We ran DFT-HSE06 on Hg2Mg2Se3Te (P-4m2) (+1.6% biaxial strain in the (100) plane, other dimensions held) and found that its mean NN distance is 2.671 Å, its shortest Hg–neighbor distance in the first coordination shell is 2.713 Å and its d$_{max}$ from Hg to its first coordination shell is 2.829 Å.